DFT results

| compound | space group | case | theory | remark | specific surface energy [J m⁻²] |
|---|---|---|---|---|---|
| cubic In₂Rh (110) | #225 | 11.1 Å film | DFT-LDA | - | 1.17 |
| hexagonal AlIrTa (101̄0) | #189 | 12.8 Å film | DFT (PBEsol) | - | 2.80 |
| trigonal CrI₆TlV (112̄0) | #149 | 3.5 Å film | HISS | doubtful: it includes the strain energy of another functional's geometry | 0.13 |
| La6SbTe3S2 | C2/m | (010) surface, 13.0 Å film | BEEF-vdW | doubtful: it includes the strain energy of another functional's geometry | 0.86 |
| orthorhombic BaGeO₃ (100) | - | 6.8 Å film | r2SCAN meta-GGA | - | 0.68 |
| monoclinic C₂TiZr₂ (010) | #12 | 9.3 Å film | HSE12s | doubtful: it includes the strain energy of another functional's geometry | 1.72 |
| monoclinic IrTi₄Zr (100) | #12 | 4.0 Å film | rev-vdW-DF2 | doubtful: it includes the strain energy of another functional's geometry | 2.38 |
| rhombohedral Al₃CoNi₂Ru₂ (112̄0) | #160 | 8.2 Å film | r²SCAN+rVV10 | doubtful: it includes the strain energy of another functional's geometry | 2.42 |
| hexagonal Cu₃In (0001) | #194 | 8.6 Å film | r2SCAN meta-GGA | - | 1.13 |
| tetragonal BiInSn (100) | #107 | 7.2 Å film | DFT (PBEsol) | - | 0.37 |
| monoclinic Fe₂NiPdPt₂ (010) | #8 | 5.7 Å film | DFT (PBEsol) | - | 2.37 |
| TiIrGe | Pnma | (001) surface, 11.0 Å film | DFT (PBEsol) | - | 2.37 |
| tetragonal Br₄Cs₂I₂Sn (100) | #139 | 11.9 Å film | HSE06 hybrid DFT | - | 0.07 |
| monoclinic CoCu₃Sn₆ (001) | #14 | 9.1 Å film | DFT (PBEsol) | - | 0.89 |
| SbAlTe3 | P21/m | (010) surface, 6.1 Å film | HSE12s | doubtful: it includes the strain energy of another functional's geometry | 0.23 |
| trigonal Au₂CaSrZn₂ (112̄0) | #164 | 9.0 Å film | PET-MAD-S 1.6 (machine-learned potential) | - | 0.80 |
| Zr4CuGa | P4/mcc | (101) surface, 8.1 Å film | MACE-MPA-0 (machine-learned potential) | - | 1.56 |
| tetragonal Al₂Au₂Y (100) | #139 | 6.1 Å film | TM | doubtful: it includes the strain energy of another functional's geometry | 1.60 |
| orthorhombic InSn₅ (010) | #65 | 14.4 Å film | DFT (PBEsol) | doubtful | 0.48 |
| monoclinic Ag₂S₃Te (010) | #9 | 11.4 Å film | DFT (PBEsol) | - | 0.29 |
| tetragonal F₈Fe₂Hf (110) | #121 | 7.0 Å film | r²SCAN+rVV10 | - | 0.87 |
| monoclinic NbPd₈Ti₂ (100) | #12 | 13.2 Å film | DFT (PBEsol) | - | 2.25 |
| tetragonal CoPtW₂ (100) | #139 | 3.8 Å film | r²SCAN+rVV10 | - | 3.30 |
| Ta2NbC3 | P-3m1 | (10-10) surface, 10.9 Å film | HSE06 hybrid DFT | doubtful: it includes the strain energy of another functional's geometry | 3.48 |
| tetragonal AgKSe (100) | #129 | 8.9 Å film | PBEsol+D3(BJ) | doubtful: it includes the strain energy of another functional's geometry | 0.71 |
| rhombohedral AgPt (101̄1) | #166 | 9.6 Å film | MS-PBEl | doubtful: it includes the strain energy of another functional's geometry | 1.30 |
| trigonal Ca₂CdO₃ (101̄0) | #164 | 8.8 Å film | DFT (PBEsol) | - | 1.80 |
| tetragonal Al₄GaSb₅ (100) | #119 | 8.7 Å film | HSE06 hybrid DFT | - | 0.60 |
| orthorhombic GeIn₂Pd₅ (100) | #55 | 5.6 Å film | r2SCAN meta-GGA | - | 1.08 |
| tetragonal Pt₈Ta (001) | #139 | 3.9 Å film | PET-OMat-S (machine-learned potential) | - | 2.02 |
| tetragonal Ga₃LaPt (100) | #107 | 10.8 Å film | HSE06 hybrid DFT | doubtful: it includes the strain energy of another functional's geometry | 1.22 |
| InTaO4 | Cmmm | (100) surface, 16.9 Å film | OFR2 | doubtful: it includes the strain energy of another functional's geometry | 2.29 |